First-principles data

BaRuO4Br [C2/m] | r²SCAN | effective mass of holes in the c direction: 1.2 mₑ | hole effective mass along the b axis: 47 mₑ
VH2Cl6 [C2] | r2SCAN+U+rVV10 | hole effective mass at 2° from the c axis: 2.9 mₑ | hole effective mass mh* at 2° from the (100) normal: 23 mₑ